HSE06 on r2SCAN geometries gives an O atom (bonded to 2 Ga and 1 Zn; 3.89 Å from the defect) at an O vacancy holding two H (charge 0; as two H on metals; the missing O was bonded to 2 In, 1 Ga and 1 Zn; nearest metals Ga at 1.8 Å, In at 2.2 Å, In at 2.3 Å, Zn at 2.3 Å and In at 3.6 Å) in non-crystalline InGaZnO₄ formed by cooling at 270 kelvin per picosecond (remark: such values missed their lab check; a learned potential made the glass) a ¹⁷O QCC (C_Q) of 5.91 MHz.
ωB97M-V/SMD//B3LYP-D4 predicts that water-solvated HfF₃-OSi(OH)₃ (unreacted, with the bond to be attacked shown as a dash) has a Hf-O WBO (bond to leaving group) of 0.89, an IAO net charge q(Hf) of the central atom of 2.11 e, an IAO charge on the leaving O of -0.94 e, a HOMO energy level (E_HOMO) of -11.519 eV and an E_LUMO (possibly a diffuse state) of 0.431 eV.
DFT (r2SCAN) gives an O atom (bonded to 3 In and 1 Ga; 3.90 Å from the defect) at an O vacancy holding one H (charge +1; as H on metal; the missing O was bonded to 2 In and 2 Zn; nearest metals Zn at 2.2 Å, In at 2.2 Å, Zn at 2.6 Å, Zn at 2.6 Å and In at 2.7 Å) in amorphous InGaZnO_x (In/Ga/Zn molar ratio 5/1/6) (remark: such values missed their lab check; a learned potential made the glass) a ¹⁷O QCC (C_Q) of 2.11 MHz and an EFG tensor asymmetry of 0.74.
ωB97M-V/SMD//B3LYP-D4 with no outer waters predicts that the [Mn(NH₃)₃(H₂O)₃]³⁺ complex in water (spin quintet, in an octahedral ligand field) has a HOMO energy level (E_HOMO) of -11.218 eV, an E_LUMO (possibly a diffuse state) of -2.027 eV, a ΔG_solv (implicit solvent) of -1886.0 kJ mol⁻¹ and a magnitude of the dipole moment with the center of mass as origin of 2.36 D.
ωB97M-V//r2SCAN+rVV10 predicts that the etch step (*CH2)(*O)2SiF + HCl(g) → (*O)2SiClF + *CH3 (HCl breaking the Si-C back bond; CH2 in place of one of the site's O neighbours) on α-cristobalite SiO₂(101) with 4.9 single Si-OH groups per nm² (in-plane supercell area: 1.63 nm2) (remark: not checked against measurements) has an initial-state adsorption energy E_ads (negative values indicate binding) of -0.43 eV and an energy of reaction, separated reactants to product of 0.22 eV.
r2SCAN-D4//ωB97X-D3(BJ) gives the electron-induced loss of a singly charged hydrogen cation from gas-phase SbH₂(NCO) leaving neutral SbH(NCO) and 2 free electrons (remark: not checked against measurements) a thermochemical threshold E_th(0 K) of 16.22 eV.
G₀W₀@r2SCAN + r2SCAN relaxation energies predicts that a Bi-on-Si substitution in alpha-silicon nitride (substitutional on Wyckoff letter c (multiplicity 6), nitrogen coordination number 4, mean neighbour distance 1.74 Å) (remark: spin-orbit coupling matters here, and is left out; an unsure finite-size correction; the host's gap may be too narrow; not converged with the cell's size; not checked against measurements) has a transition level ε(-/3-) measured from the VBM of 5.81 eV.
HSE06 on r2SCAN+rVV10 geometries gives rutile TiO₂ codoped with 1 Al_Ti and 1 Ta_Ti per 8 f.u. (lowest-energy configuration found, (110) film under +2% biaxial strain, space group P1) (remark: not checked against measurements; for one orientation of the dopants) a calculated E_gap of 3.5 eV.
DFT (r2SCAN) predicts that Cl substituting for Si at the Σ5 (310)[001] symmetric tilt grain boundary in fluorite CoSi₂ (solute coverage of one atom per 0.89 nm²) (remark: not checked against measurements) has a lowest segregation energy, referenced to a substitutional site in bulk CoSi₂ (negative values favour segregation) of -2.27 eV.
LAK gives monoclinic C4 Os1 Sc3 (space group C2/m, No. 12) (crystal structure from r²SCAN, cell edges b, c, a in order of increasing length) a resistivity-mean free path product ρλ in the constant-λ approximation (from the orientationally averaged conductivity) of 26.0 ×10⁻¹⁶ Ω m².
r2SCAN+rVV10 predicts that the reaction Si2H6(g) → SiH3* + SiH3* (dissociative adsorption; the two halves go to neighbouring atoms of two dimers in one row) at whichever two nearby dimer atoms give the lowest path (bare Ge and bare Ge) on clean Si(001)-2×1 covered by a two-atomic-layer Ge overlayer (2.36 nm² simulation cell) has a length of the shorter of the two newly formed Si–Ge bonds in the product of 2.37 angstrom and an interatomic distance of the longer of the two new Si-Ge bonds after the reaction of 2.39 angstrom.
DFT (r2SCAN) predicts that wurtzite ZnO with 33.3% Ca on the cation sublattice (relaxed lattice parameters and positions (zero stress), one Zn₃₂Ca₁₆O₄₈ SQS, no configurational averaging) (remark: not checked against measurements) has a k_t^2 of 22.4 %.